First-principles data

crystal; symmetry; system; theory; remark; result
ZrSnO4; I4_1/a, no. 88; -; MS2; doubtful: it includes the strain energy of another functional's geometry; formation energy referenced to the P42/nmc phases of ZrO2 and SnO2 -19.36 meV/atom
alpha-PbO2-type SnO2; Pbcn, no. 60; Re at the Sn position, 1 out of 8; HISS; doubtful: differences from other cells or methods may come from unequal k-meshes, smearings or other settings; maximum spin magnetic moment on a single atom 1.851 μB
Nb4BSi; P4/mcc, no. 124; vanadium at the Nb position, 1 out of 16; GGA-PBEsol; doubtful: the cells may differ in a second way, such as a distortion that only some of them made, so their differences needn't come from the stated change; density of states within about 0.4 eV of the Fermi energy 0.527 states/eV per atom
LiMgFeO3; C2, no. 5; neutral Mg vacancy, relative to the pure elements, supercell of 36 atoms; mBEEF; doubtful: it includes the strain energy of another functional's geometry; defect formation energy 5.9 eV